First-principles data

Ru (0001), bare, reaction [C12H28NSi]* + HfCl4 → Cl* + [C12H28NSi]HfCl3* at a full inhibitor layer of (dimethylamino)dimethyl(octyl)silane (bound by SiMe2(nOct)(NMe2) → SiC12H28N* + ½ H2; 1.9 per nm²), 1.57 nm² cell, gas at 10 Pa by transition-state theory on r2SCAN+rVV10 (remark: not checked against measurements; an unconfirmed saddle; with estimated vibrations) -> log10 of the prefactor of the reaction from the adsorbed state in s⁻¹ (250 °C) 12.0, log10 of the rate constant of the reaction from the adsorbed state in s⁻¹ (250 °C) 2.7
aminated monoclinic HfO2(001), with 3.8 bridging NH2 and 3.8 bridging OH per nm², reaction N-H* + MoCl5 → N-MoCl4* + HCl, 1.06 nm² cell, gas at 10 Pa by transition-state theory on r2SCAN+rVV10 (remark: this method missed its lab check on sticking probabilities; other bonds change too; the adsorbed molecule has a nearly broken bond; the slab has a lower form; with estimated vibrations) -> log10 of the prefactor of the reaction from the adsorbed state in s⁻¹ (250 °C) 13.7, log10 of the rate constant of the reaction from the adsorbed state in s⁻¹ (250 °C) 4.2
clean TiN(100) surface, reaction [C7H8N]* + MoO2Cl2 → Cl* + [C7H8N]MoO2Cl at a full inhibitor layer of p-toluidine (bound by toluidine → C7H8N* + ½ H2; 5.6 per nm²), less one molecule per cell,, 1.78 nm² cell, gas at 10 Pa by transition-state theory on r2SCAN+rVV10 (remark: not checked against measurements; from a constrained structure, not a true saddle; the top may be a constrained point on the way into the layer; with estimated vibrations) -> log10 of the prefactor of the reaction from the adsorbed state in s⁻¹ (400 °C) 10.9, log10 of the rate constant of the reaction from the adsorbed state in s⁻¹ (400 °C) -3.5
W (110), bare, reaction AlMe2(OiPr) → AlC4H10O* + CH3* (AlMe2(OiPr) = isopropoxodimethylaluminium) at a full inhibitor layer of butanethiol (bound by BuSH → C4H9S* + ½ H2; 6.1 per nm²), less one molecule per cell,, 1.48 nm² cell, gas at 10 Pa by transition-state theory on r2SCAN+rVV10 (remark: not checked against measurements; from a constrained structure, not a true saddle; the inhibitors move aside, over an unknown barrier; the reference layer relaxed to a lower form; the top may be a constrained point on the way into the layer; with estimated vibrations) -> log10 of the prefactor of the reaction from the adsorbed state in s⁻¹ (250 °C) 12.1, log10 of the rate constant of the reaction from the adsorbed state in s⁻¹ (250 °C) 1.2
bare Mo(110), reaction [C4H9S]* + ZnEt2 → Et* + [C4H9S]ZnEt (ZnEt2 = diethylzinc) at a full inhibitor layer of butanethiol (bound by BuSH → C4H9S* + ½ H2; 5.9 per nm²), 1.54 nm² cell, gas at 10 Pa by transition-state theory on r2SCAN+rVV10 (remark: not checked against measurements; from a constrained structure, not a true saddle; the products lie above the transition state; the top may be a constrained point on the way into the layer; with estimated vibrations) -> log10 of the prefactor of the reaction from the adsorbed state in s⁻¹ (250 °C) 12.7, log10 of the rate constant of the reaction from the adsorbed state in s⁻¹ (250 °C) -8.8
dried amorphous SiO2, with strained, exposed Si and 1.4 free OH per nm², reaction [C2H6N]* + Ru(EtCp)2 → EtCp* + [C2H6N]Ru(EtCp) (Ru(EtCp)2 = bis(ethylcyclopentadienyl)ruthenium) at a full inhibitor layer of (dimethylamino)trimethylsilane (bound by SiMe3(NMe2) → SiC3H9* + C2H6N*; 0.7 per nm²), 1.45 nm² cell, gas at 10 Pa by transition-state theory on r2SCAN+rVV10 (remark: not checked against measurements; a higher saddle may lie on the way; from a constrained structure, not a true saddle; one patch of a glass that a learned potential made; the slab has a lower form; with estimated vibrations) -> log10 of the prefactor of the reaction from the adsorbed state in s⁻¹ (250 °C) 11.1, log10 of the rate constant of the reaction from the adsorbed state in s⁻¹ (250 °C) -31.5
(0001) surface of wurtzite CoO bearing 5.7 bridging OH groups per square nanometre, representing cobalt native oxide, reaction O-H* + Mo(NtBu)2(NMe2)2 → O-Mo(NtBu)(NHtBu)(NMe2)2* (Mo(NtBu)2(NMe2)2 = bis(tert-butylimido)bis(dimethylamido)molybdenum), 1.40 nm² cell, gas at 10 Pa by transition-state theory on r2SCAN+rVV10 (remark: this method missed its lab check on sticking probabilities; with estimated vibrations) -> log10 of the prefactor of the reaction from the adsorbed state in s⁻¹ (250 °C) 12.7, log10 of the rate constant of the reaction from the adsorbed state in s⁻¹ (250 °C) 9.7
bare Cu(111), reaction HfCl4 → HfCl3* + Cl* at a full inhibitor layer of phenylphosphonic acid (bound by PhPO3H2 → PC6H6O3* + ½ H2; 4.7 per nm²), 1.48 nm² cell, gas at 10 Pa by transition-state theory on r2SCAN+rVV10 (remark: not checked against measurements; from a constrained structure, not a true saddle; the inhibitors move aside, over an unknown barrier; the top may be a constrained point on the way into the layer; with estimated vibrations) -> log10 of the prefactor of the reaction from the adsorbed state in s⁻¹ (250 °C) 13.1, log10 of the rate constant of the reaction from the adsorbed state in s⁻¹ (250 °C) -15.8